| formula | space group | case | functional | result |
|---|---|---|---|---|
| TiAlCo4 | F-43m | - | PBEsol | lowest optical phonon at the zone centre (negative if imaginary) 66.29 cm⁻¹ |
| MoP2 | C2/m | at 12 GPa | SevenNet-l3i5 (machine-learned potential) | lowest optical phonon at the zone centre (negative if imaginary) 119.9 cm⁻¹ |
| HfZr4S3Se7 | P3m1 | +1% uniaxial strain along [11-20] | rVV10 | lowest optical phonon at the zone centre (negative if imaginary) 13.40 cm⁻¹ |
| TiCu<sub>2</sub>Ni<sub>2</sub> | I4/mmm, tetragonal | on the lattice of TiCu2Al2 | PBEsol | lowest optical phonon at the zone centre (negative if imaginary) 114.4 cm⁻¹ |
| ordered In<sub>0.25</sub>Ga<sub>0.25</sub>Al<sub>0.5</sub>N | P-42m, tetragonal | +1.6% biaxial strain in the (110) plane | r2SCAN | lowest optical phonon at the zone centre (negative if imaginary) 161.3 cm⁻¹; mean lattice thermal conductivity at 300 K 79.36 W/(m K); lattice thermal conductivity across the c axis at 300 K 86.02 W/(m K); lattice thermal conductivity along the c axis at 300 K 66.03 W/(m K); mean lattice thermal conductivity at 300 K with a single isotope of each element 80.77 W/(m K) |
| Cu<sub>2</sub>Al | Cmmm, orthorhombic | - | PBEsol | lowest optical phonon at the zone centre (negative if imaginary) 110.4 cm⁻¹ |
| CaZrPt<sub>2</sub>Sn | I-4m2, tetragonal | - | HSE06 | lowest optical phonon at the zone centre (negative if imaginary) 79.59 cm⁻¹ |
| Nb6CN2 | P-31m | - | PBEsol | lowest optical phonon at the zone centre (negative if imaginary) 158.0 cm⁻¹; resistivity from phonons at 300 K (in the basal plane) 26.09 μΩ cm; resistivity from phonons at 300 K (along c) 21.53 μΩ cm; electron-phonon coupling constant λ 0.316; electrons' mean free path at 300 K 7.257 nm |